When H-passivated Si(111) slab, one H per top Si atom, with 2.6 HCl per square nanometre adsorbed on it (cell area 1.15 nm²) is calculated with r2SCAN+rVV10 (remark: a rebuilt layer, which a real surface needn't reach; from a provisional projection), the H-Si ICOHP (avg.), added H attached to 1 Si is -6.12 eV and the ICOBI-derived mean bond order of H–Si bonds formed by added H having 1 Si in the first coordination shell is 0.92.

We ran r2SCAN+rVV10 on 4H-SiC(0001), with one H on each top Si atom, after adsorbing 2.0 H per nm² (cell area 0.98 nm²) (remark: a rebuilt layer, which a real surface needn't reach; from a provisional projection; on the hexagonally stacked one of this polytype's two terraces) and found that its H-Si ICOHP (avg.), added H attached to 1 Si is -6.71 eV and its ICOBI-derived mean bond order of H–Si bonds formed by added H having 1 Si in the first coordination shell is 0.81.